Computed values

lanthanum actinium aluminum oxide LaAc3Al4O12 (space group R-3m, no. 166) by r²SCAN => Bader volume averaged over La sites 17.0 Å³, Bader volume averaged over Al sites 3.2 Å³, Bader volume averaged over Ac sites 18.5 Å³, Bader volume averaged over O sites 11.8 Å³
BaCu2F2S2Sr (space group P4mm, no. 99) by r2SCAN+SOC => spin-splitting energy ΔE (VB) 0.00 meV, energy separation of the spin-split conduction bands 0.00 meV
gallium niobium fluoride GaNbF6 (space group R-3, no. 148) by r2SCAN shifted to the HSE06 gap => long-wavelength refractive index 1.64, high-frequency dielectric constant ε_∞ 2.68, RI at 589 nm 1.67, optical birefringence (λ → ∞) 0.027, 589 nm birefringence 0.031, Abbe coefficient 24
francium hafnium chloride FrHfCl14 (space group P1, no. 1) by r2SCAN+rVV10 => density of states at the Fermi level 0.49 per eV per atom
CaNi6Cu6 (space group Immm) by r²SCAN => Bader volume averaged over Ca sites 12.0 Å³, Bader volume averaged over Ni sites 12.3 Å³, Bader volume averaged over Cu sites 12.3 Å³
La3RhZn (space group Fmmm) by r²SCAN => Bader volume averaged over La sites 25.9 Å³, Bader volume averaged over Rh sites 27.6 Å³, Bader volume averaged over Zn sites 27.9 Å³
sodium copper scandium chloride NaCuScCl5 (space group C2/c, no. 15) by r²SCAN => average net Bader charge per Na atom 0.91 e, average net Bader charge per Cu atom 0.70 e, average net Bader charge per Sc atom 2.00 e, average net Bader charge per Cl atom -0.72 e
intermetallic Zr2Co2Sn (space group Cmmm, no. 65) by r²SCAN => stiffness coefficient c44 66.5 GPa, stiffness coefficient c55 52.7 GPa, stiffness coefficient c66 76.9 GPa
Na3NpZr2S6 (space group C2/m) by r²SCAN => orbital-resolved DOS at E_F for Np 6d (eV⁻¹ per Np atom) 0.51, orbital-resolved DOS at E_F for Np 5f (eV⁻¹ per Np atom) 0.29, orbital-resolved DOS at E_F for Zr 4d (eV⁻¹ per Zr atom) 1.27, orbital-resolved DOS at E_F for S 3p (eV⁻¹ per S atom) 0.088
strontium lanthanum gold germanide SrLaAuGe (space group F-43m, no. 216), 197Au Mössbauer spectroscopy by r²SCAN => quadrupole splitting ΔE_Q of Au 0.00 mm/s
intermetallic Cu2Zn6Al (space group C2/m, no. 12) by r²SCAN => ε″ (interband, 0.5 eV) 75, ε″ (interband, 0.75 eV) 37, ε″ (interband, 1 eV) 27, ε″ (interband, 1.25 eV) 21, ε″ (interband, 1.5 eV) 25, ε″ (interband, 2 eV) 25
As2MoO9Rb2 (space group P-1, no. 2) by r²SCAN => splitting of the top two valence bands 0.00 eV
Na2CoGeO4 (space group Pc) by r2SCAN+U shifted to the HSE06 gap => long-wavelength refractive index 1.69, high-frequency dielectric constant ε_∞ 2.85, RI at 589 nm 1.72, optical birefringence (λ → ∞) 0.010, 589 nm birefringence 0.012, Abbe coefficient 32
iron neptunium bromide FeNpBr6 (space group P-31m, no. 162) by r2SCAN+U+rVV10 => energy offset ΔE to the next same-spin valence band 0.07 eV
intermetallic Ni3Pd2In8 (space group Cmmm, no. 65) by r²SCAN => average net Bader charge per Ni atom -0.46 e, average net Bader charge per Pd atom -0.86 e, average net Bader charge per In atom 0.39 e
intermetallic In3Ga2 (space group P4/mbm, no. 127) by r²SCAN => orbital-resolved DOS at E_F for In 5s (eV⁻¹ per In atom) 0.13, orbital-resolved DOS at E_F for In 5p (eV⁻¹ per In atom) 0.28, orbital-resolved DOS at E_F for Ga 4s (eV⁻¹ per Ga atom) 0.10, orbital-resolved DOS at E_F for Ga 4p (eV⁻¹ per Ga atom) 0.30